First-principles data

## In6NP4As (P3m1)
PET-OMAD-S (machine-learned potential) results
formation energy from the elements: -0.08 eV per atom

## SrMg2P2 (I4/mmm, #139)
hybrid DFT (HSE06) results
formation energy from the elements: -0.94 eV per atom

## GaAlSTeSe (P1, #1)
MS2 results
remark: doubtful: it includes the strain energy of another functional's geometry
formation energy from the elements: -0.69 eV per atom

## Ti3MoSi2 (P4/mmm, #123)
DFT-LDA results
remark: doubtful: it includes the strain energy of another functional's geometry
formation energy from the elements: -0.49 eV per atom